Simulation summary

[transition-state theory with Eckart tunneling on PBE0-D3(BJ)//ωB97X-D3(BJ)] reaction Ti(CH3)Cl3(g) + SiH3N(CH3)2(g) → Ti(N(CH3)2)Cl3(g) + SiH3CH3(g) (ligand exchange) (remark: not checked against measurements): log10 rate constant (cm3 molecule-1 s-1, 100 °C, high-P limit) = -24.8, log10 rate constant (cm3 molecule-1 s-1, 200 °C, high-P limit) = -23.2, log10 rate constant (cm3 molecule-1 s-1, 300 °C, high-P limit) = -22.1, log10 rate constant (cm3 molecule-1 s-1, 400 °C, high-P limit) = -21.4
[rev-vdW-DF2//r2SCAN+rVV10] α-cristobalite SiO2(101) slab terminated by 4.9 single Si–OH groups per nm² of surface, etch step (*O)3Si(CH3) + HF(g) + H2O(g) → (*O)3SiF + CH4(g) + H2O(g) (HF replacing CH3, with H2O as the proton's relay), 1.63 nm² slab model (remark: not checked against measurements): pre-reaction coadsorption energy of the two molecules (negative values indicate binding) = -1.32 eV, net energy change from separated reactants to separated products at the best site located = -1.37 eV
[optB88-vdW on rev-vdW-DF2 geometries] uncoated TiN(100) substrate, ordered monolayer of the alcohol C18H38O (R-OH → RO* + ½ H2, R = octadecyl), molecules packed at 3.74 per nm², 1 to a cell (remark: not checked against measurements; noisy by about 0.05 eV): work function of the unfunctionalized surface = 3.21 eV
[DFT-r2SCAN] Zr at the Ta-terminated Cu(111)/B1-TaN(111) coincidence interface, solute replacing Cu, d = 1.1 Å from the interface plane, solute density 1/0.72 nm⁻², coincidence cell 13:9, twist 13.9°, ε(TaN) = -2.3%, -2.3% (remark: not checked against measurements; an idealized interface, with no sites tried inside the TaN; the partner has distorted): dopant or impurity segregation energy, bulk Cu substitutional site as zero (negative if trapped) = -0.33 eV